First-principles data

PBEsol predicts that ordered In0.25Al0.75As (Amm2) has a theoretical bandgap energy of 1.11 eV.